- ZrNb2N3 (P-6m2), neutral N vacancy (site 2 of 3), 48-atom cell: r²SCAN+rVV10 mean density of states in a window of roughly ±0.4 eV centred on EF 0.354 states/eV per atom